* rhombohedral Hf6C2N5 [R-3m]: DFT-r2SCAN calculated density 12.17 g/cc, formation energy with respect to competing phases 237 meV/atom, cohesive energy per atom 7.44 eV per atom, total DOS at the Fermi energy 0.16 per eV per atom
* tetragonal Mo2TiB2 [P4/mbm]: DFT-r2SCAN calculated density 7.72 g/cc, formation energy with respect to competing phases 4 meV/atom, cohesive energy per atom 6.33 eV per atom, total DOS at the Fermi energy 0.21 per eV per atom
* tetragonal Hf4ScN5 [I4/m]: DFT-r2SCAN calculated density 11.95 g/cc, formation energy with respect to competing phases 10 meV/atom, cohesive energy per atom 7.33 eV per atom, total DOS at the Fermi energy 0.27 per eV per atom
* monoclinic SrBaC3 [Cm]: r²SCAN+rVV10 calculated density 4.61 g/cc, formation energy with respect to competing phases 25 meV/atom, cohesive energy per atom 5.61 eV per atom
* trigonal Tl2S3 [P3m1]: DFT-r2SCAN calculated density 6.36 g/cc, formation energy with respect to competing phases 127 meV/atom, cohesive energy per atom 2.75 eV per atom
* orthorhombic NiCa2Si3 [Fddd]: DFT-r2SCAN calculated density 3.11 g/cc, formation energy with respect to competing phases 7 meV/atom, cohesive energy per atom 4.41 eV per atom, total DOS at the Fermi energy 0.40 per eV per atom
* rhombohedral InY2RbSe4 [R-3m]: r²SCAN+rVV10 calculated density 4.95 g/cc, formation energy with respect to competing phases 18 meV/atom, cohesive energy per atom 4.64 eV per atom
* triclinic Mo6Zn7Ca5O30 [P-1]: DFT-r2SCAN calculated density 3.63 g/cc, formation energy with respect to competing phases 124 meV/atom, cohesive energy per atom 5.17 eV per atom